{"compound": "Ti₂RhPtIn₂", "space_group": "P6̄m2", "method": "SevenNet-l3i5 (machine-learned potential)", "remark": "without LO-TO splitting", "highest zone-center phonon frequency [cm⁻¹]": 207}
{"compound": "ordered TlI₀.₅Cl₀.₅", "space_group": "Amm2", "system": "(001)-plane biaxial strain: -0.5%", "method": "rVV10", "lattice constant a [Å]": 5.015, "lattice constant b [Å]": 4.517, "lattice constant c [Å]": 12.55, "density [g/cm³]": 6.674, "mean distance to the nearest neighbour [Å]": 3.165, "shortest distance from Tl to its first shell of neighbours [Å]": 3.026}
{"compound": "Ga₄In₂PSb₅", "space_group": "P3m1", "system": "(112̄0)-plane biaxial strain: -1.2%", "method": "MACE-MPA-0 (machine-learned potential)", "energy relative to the unstrained cell [meV/atom]": 2.561, "mean in-plane stress, positive in tension [GPa]": -1.141}
{"compound": "GaOF", "space_group": "R3m", "system": "P = 6 GPa", "method": "HSE06+D3", "theoretical smallest direct gap [eV]": 5.635}
{"compound": "Na₄GaI₅", "space_group": "C2/m", "method": "OFR2", "theoretical band gap [eV]": 3.14}
{"compound": "ScAu₂Sn", "space_group": "I4/mmm", "method": "GGA-PBEsol", "resistivity times mean free path, ρλ (along c) [10⁻¹⁶ Ω m²]": 11.81}
{"compound": "HfPdAgCd", "space_group": "F-43m", "method": "r2SCAN meta-GGA", "lowest optical phonon at the zone centre (negative if imaginary) [cm⁻¹]": 100.0}
{"compound": "ZrN", "space_group": "P6̄2m", "system": "(0001)-plane biaxial strain: +2.4%", "method": "DFT-LDA", "lowest optical phonon at the zone centre (negative if imaginary) [cm⁻¹]": 138.9}
{"compound": "Ca₂CuInS₄", "space_group": "I4̄2m", "method": "r2SCAN meta-GGA", "mean electron effective mass [electron masses]": 0.26}
{"compound": "calcite CaCO₃", "system": "(101̄0)-plane biaxial strain: +2.25%", "method": "r2SCAN meta-GGA", "energy relative to the unstrained cell [meV/atom]": 3.892, "mean in-plane stress, positive in tension [GPa]": 2.506}
{"compound": "TiIrAl", "space_group": "P6̄2m", "method": "MS-PBEl", "theoretical band gap [eV]": 0.00}
{"compound": "Lu₂S", "space_group": "P6₃mc", "method": "GGA-PBEsol", "remark": "without LO-TO splitting", "highest zone-center phonon frequency [cm⁻¹]": 304}
{"compound": "YPt₂Li", "space_group": "I4/mmm", "method": "GGA-PBEsol", "formation energy [eV per atom]": -0.85}
{"compound": "K₂NiBr₅", "space_group": "I4mm", "method": "r2SCAN meta-GGA", "formation energy [eV per atom]": -1.33}
{"compound": "ordered ZnSn₀.₅Ge₀.₅N₂", "space_group": "I4̄", "system": "+0.5% uniaxial deformation along [001]", "method": "GGA-PBEsol", "theoretical band gap [eV]": 0.74}
{"compound": "LaAgAlIn", "space_group": "F4̄3m", "method": "MACE-MPA-0 (machine-learned potential)", "lowest optical phonon at the zone centre (negative if imaginary) [cm⁻¹]": 98.27}